Simulation summary

chlorinated monoclinic HfO2(-111), with 2.3 terminal Cl and 6.9 bridging Cl per nm², one impact of a neutral 50 eV Ar atom, incident along the normal, aimed at a point 0.1 Å from the highest Hf atom, on a line that passes 0.10 Å from Hf at the top and 1.27 Å from O 1.5 Å below the top, slab at 0 K, depths below the host's highest atom, negative above it by r²SCAN molecular dynamics (remark: one trajectory, not a mean) → kinetic energy of the slab (at 26 fs) 8.94 eV, kinetic energy of the slab (at 33.8 fs) 25.82 eV, kinetic energy of the slab (at 40.7 fs) 24.54 eV, kinetic energy of the slab (at 47.4 fs) 22.21 eV, kinetic energy of the slab (at 60.6 fs) 20.11 eV, kinetic energy of the slab (at 67.1 fs) 17.03 eV
(100)-oriented Ge slab with a 2×1 reconstruction and every dimer atom singly terminated by Cl, one impact of a neutral 25 eV Ar atom, θ = 0°, impact point 0.1 Å from the uppermost Ge atom, impact parameter 0.70 Å to an Cl at +2.0 Å and 0.10 Å to an Ge at 0 Å relative to the top, T_s = 0 K, depth positive below the highest host atom, negative above by r²SCAN molecular dynamics (remark: one trajectory, not a mean) → kinetic energy of the slab (at 293.6 fs) 7.17 eV, kinetic energy of the slab (at 461.6 fs) 6.89 eV
F-modified Si(100) (13.5 F nm⁻² added to the bare p(2×2) buckled-dimer reconstruction), one impact of a neutral 25 eV Xe atom, incidence along the normal, b = 1.30 Å to F at height 0.8 Å above the top and b = 1.50 Å to F at height 0.6 Å above the top, aimed 0.1 Å from the highest Si atom, slab at 0 K, depths referenced to the host's highest atom, positive below, negative above by r²SCAN molecular dynamics (remark: one trajectory, not a mean) → kinetic energy of the slab (at 1.3 fs) 0.00 eV, kinetic energy of the slab (at 11.6 fs) 0.00 eV, kinetic energy of the slab (at 22.4 fs) 0.07 eV, kinetic energy of the slab (at 33.8 fs) 1.45 eV, kinetic energy of the slab (at 44.3 fs) 5.96 eV, kinetic energy of the slab (at 49.6 fs) 8.66 eV